{"formula": "gas-phase ligand exchange Ir(acac)(CO)2 + AlI3 → IrI(CO)2 + Al(acac)I2", "case": "acac: acetylacetonate", "xc": "ωB97X-D3(BJ)", "d(Ir–I) of the new bond in the first product [angstrom]": 2.52, "Ir-I Mayer BO (bond formed, product 1)": 1.04, "Hirshfeld charge of Ir in the first product [e]": 0.05, "r_Al–O (new bond in product 2) [angstrom]": 1.80, "Mayer bond index for the Al-O bond formed in the second product": 1.59, "Hirshfeld charge at the Al center of the second product [e]": 0.38}